Simulation summary

* gaseous Zr(OEt)⁺, triplet, cation of: ethoxozirconium: PBE0-D3(BJ)//ωB97X-D3(BJ) (remark: the singlet is spin-contaminated, so the true gap is probably about twice this) electronic energy difference (singlet minus triplet) 0.23 eV
* gaseous MoOBr⁺, triplet, cation of: bromooxomolybdenum: ωB97M-V//ωB97X-D3(BJ) (remark: the singlet is spin-contaminated, so the true gap is probably about twice this) electronic energy difference (singlet minus triplet) 0.33 eV
* gaseous Ru(Me-amd)⁺, triplet, cation of: (N,N'-dimethylacetamidinato)ruthenium: PBE0-D3(BJ)//ωB97X-D3(BJ) (remark: the singlet is spin-contaminated, so the true gap is probably about twice this) electronic energy difference (singlet minus triplet) 0.31 eV
* gaseous RuH(CO)⁻, triplet, anion of: carbonylhydridoruthenium: B2GP-PLYP-D3(BJ)//ωB97X-D3(BJ) (remark: the singlet is spin-contaminated, so the true gap may differ much; a ground state's spin is unsure; spin-contaminated) electronic energy difference (singlet minus triplet) 0.23 eV